First-principles data

Crystal & Case & Method & Net spin on the atom (in its Voronoi cell) [electrons] \\
\hline
monoclinic hafnium dioxide & Ca_Hf-Cuᵢ pair, charge +2, spin 1/2, about C1 symmetry, nucleus: Hf with 7 O at 2.04 to 2.23 Å, 2.1 Å from the atom with the most spin & DD-PBE0 on HSE06 geometries & -0.006 \\
4H-silicon carbide & Cl_C-Mg_Si pair, 4H polytype, charge 0, spin 1/2, on the hexagonal site of C and the quasi-cubic site of Si, about C1 symmetry, nucleus: C with 4 Si at 1.83 to 1.90 Å, 1.83 Å from the atom with the most spin, the higher in isotropic coupling's size of 2 such & r2SCAN on HSE06 geometries & 0.030 \\